[r²SCAN] Hg₂MnS₃ (No. 119), thallium dopant on a mercury site (Tl_Hg), 1/8 substitution (remark: doubtful): net magnetic moment of the simulation cell (spin only) = 0.037 μB, maximum site-projected spin moment = 4.018 μB
[WC] rhombohedral BFO (No. 161), lead dopant on a bismuth site (Pb_Bi), 1/6 substitution: net magnetic moment of the simulation cell (spin only) = 1 μB, maximum site-projected spin moment = 3.459 μB
[PBE+D3(BJ)] In2Ga2S3Se (P3m1), Hg substituting for In (next to 1 In and 3 Se), under +1.5% of biaxial strain in the (0001) plane, 1 in 8 (remark: doubtful): net magnetic moment of the simulation cell (spin only) = 0.295 μB, maximum site-projected spin moment = 0.013 μB
[LDA] InO₃Sc (No. 155), neutral scandium vacancy (V_Sc), 40 atoms/cell: net magnetic moment of the simulation cell (spin only) = 3 μB, maximum site-projected spin moment = 0.458 μB
[PBE] WMo3Se4Te4 (Imm2), neutral Mo-on-Te antisite (next to 3 Mo), 24-atom cell (remark: doubtful): net magnetic moment of the simulation cell (spin only) = 0.224 μB, maximum site-projected spin moment = 0.129 μB
[PBEsol] B20 cobalt monogermanide (No. 198), copper dopant on a cobalt site (Cu_Co), dopant: Cu, 12.5%: net magnetic moment of the simulation cell (spin only) = 0.000 μB, maximum site-projected spin moment = 0.000 μB
[r2SCAN0] Ga₂SSe₂ (No. 1), arsenic dopant on a selenium site (As_Se) (site 1 of 4), dopant: As, 25% (remark: doubtful): net magnetic moment of the simulation cell (spin only) = 0.036 μB, maximum site-projected spin moment = 0.017 μB
[LDA] Cs₂HgS₂ (No. 14), silver dopant on a mercury site (Ag_Hg), 1/6 substitution: net magnetic moment of the simulation cell (spin only) = 0.998 μB, maximum site-projected spin moment = 0.317 μB